First-principles data

ScNi4P3 (space group Pnma), (101) surface by r2SCAN -> E<sub>surf</sub> 1.5 J/m^2
Bi<sub>3</sub>InTa<sub>4</sub>O<sub>16</sub> (bismuth indium tantalum oxide) (space group P2) by G0W0 with spin-orbit coupling -> computed energy band gap 4.3 eV
δ-Ni<sub>2</sub>Al<sub>3</sub> by r2SCAN -> net magnetic moment μ 0.0 μB/atom
ordered ZnSn<sub>0.5</sub>Ge<sub>0.5</sub>P<sub>2</sub> (space group I-4), temperature: 300, grain: 20, mass of: Sn, mass: 72.6 by Boltzmann equation in the hybrid HSE06, with Sn's mass set to 72.6 -> ⟨κ<sub>l</sub>⟩ (300 K, BTE, HSE06, one element assigned a different mass) 35.01 W/m-K, lattice thermal conductivity along the most conductive direction at room temperature from the Boltzmann transport equation (HSE06, atomic mass of one element changed) 35.04 W/m-K, HSE06 Boltzmann-transport lattice thermal conductivity κ<sub>l</sub> along the poorest-conducting direction at room temperature after mass substitution on one element 35.00 W/m-K, κ<sub>L</sub>,max/κ<sub>L</sub>,min at room temperature (HSE06 phonon BTE, mass of one element altered) 1.00, average κ<sub>L</sub> without isotope scattering at room temperature (HSE06 BTE, one element's mass modified) 37.24 W/m-K, average phonon linewidth-to-frequency ratio at room temperature from the HSE06 Boltzmann transport equation with the mass of one element altered 0.77 %
FeB-type MnB (space group Pnma) by r2SCAN -> compression modulus 271 GPa
MgBeTe<sub>2</sub> (magnesium beryllium telluride) (space group I-42d) by r²SCANh -> ΔH<sub>f</sub> -0.8 eV/atom
LaSbO4 (space group Pbcn) by HSE06 -> computed direct gap E<sub>g</sub>^dir 5.01 eV, computed electronic band gap E<sub>g</sub> with SOC included 4.99 eV, density ρ 5.98 g cm⁻³, formation energy with respect to competing phases -57 meV per atom
Er5 P4 S1 (space group I4/m) by r2SCAN -> ΔH<sub>f</sub> -2.0 eV/atom
Be1 Li2 S4 Si1 (space group I-4) by r²SCAN+rVV10 -> compression modulus 56 GPa
Ba<sub>7</sub>LaRh<sub>3</sub> intermetallic (space group Cm) by phonons alone in r²SCAN, at 300 K (remark: relaxed again to a volume 9% larger than its try's) -> electron mean free path λ at room temperature (r2SCAN, with any SOC correction) 7.8 nm, r2SCAN electron-phonon resistivity at room temperature, SOC-corrected where applicable 52.91 μΩ cm
Ca2Y2Al4O11 (space group Cm), (100) surface by r2SCAN -> E<sub>surf</sub> 1.4 J/m^2
Zn3SeS2 (space group Cc) by r²SCANh, of the electrons alone, at long wavelengths -> birefringence Δn 0.002, refractive index n 2.340
ordered MgSn<sub>0.5</sub>Ge<sub>0.5</sub>P<sub>2</sub> (space group I-4) by r2SCAN -> density ρ 3.21 g cm⁻³, formation energy with respect to competing phases 7 meV per atom, cohesive energy 3.42 eV/atom
CdAl<sub>2</sub>O<sub>4</sub> (cadmium aluminum oxide) (space group R-3) by r²SCAN0 -> ΔH<sub>f</sub> -2.8 eV/atom [expt.: CdAl2O4 (phase not stated): formation enthalpy -1919 kJ/mol, or -2.8413 eV/atom (298 K)]
CuAlSeS (space group I212121) by r²SCAN+rVV10 -> average volume per atom 20 Å3/atom
orthorhombic perovskite LaGaO<sub>3</sub>, temperature: 300 by Boltzmann equation in the hybrid HSE06 -> direction-averaged lattice thermal conductivity κ<sub>lat</sub> at room temperature from the HSE06 phonon BTE 5.01 W/m-K, κ<sub>L</sub> along the lowest-κ direction at room temperature (HSE06, BTE) 4.47 W/m-K, highest-to-lowest directional ratio of lattice thermal conductivity κ<sub>l</sub> at room temperature obtained by solving the BTE with HSE06 1.27, avg. phonon linewidth/frequency (300 K, BTE, HSE06) 3.09 %, relative coherence contribution to the lattice thermal conductivity at room temperature (BTE, HSE06) 11.72 %